Simulation summary

In5GaAs6 (P-4m2), at 1.5 GPa / r2SCAN / cell volume per atom 27 Å3/atom
NbP (niobium phosphide) (P6<sub>3</sub>/mmc, No. 194) / MACE-MPA-0 (machine-learned potential) / lowest zone-centre optic mode frequency (negative when imaginary) 99.10 1/cm
Mn<sub>2</sub>Sb<sub>2</sub>Al<sub>2</sub>O<sub>9</sub> (Pbam, No. 55) / PBE+U / lattice constant a 7.709 Å / cell length b 8.439 Å / c lattice constant 5.928 Å
ordered PbS<sub>0.5</sub>Se<sub>0.5</sub> (R-3m, No. 166) / PBE / elastic constant C<sub>33</sub> 74.16 GPa / elastic constant C<sub>44</sub> 41.22 GPa / ν<sub>VRH</sub> 0.259 / longitudinal sound velocity v<sub>l</sub> (polycrystalline) 3.386 km s⁻¹ / polycrystalline shear wave velocity 1.931 km s⁻¹ / Debye temperature Θ<sub>D</sub> from the average sound velocity 209.1 K